First-principles data

Within DFT (r2SCAN), an O vacancy with added N near the interface of amorphous HfO2 on amorphous InGa3Zn2O8 (2.0 Å into the amorphous HfO2 from interface 1) (remark: one site in one model; a metastable level in HSE06; the same calculation in HSE06 missed its lab check) is found to have a transition level above valence band of amorphous InGa3Zn2O8 (0/-1) of 1.35 eV.
Sn_Ga with added H near the a-Al2O3/a-InGa3Zn2O8 interface (0.7 Å into the amorphous InGa3Zn2O8 from interface 1) was studied in DFT (r2SCAN) (remark: one site in one model; the glass itself may hold the carrier; an unsure charge correction; the same calculation in HSE06 missed its lab check), where its transition level above valence band of amorphous InGa3Zn2O8 (+2/0) equals 1.70 eV.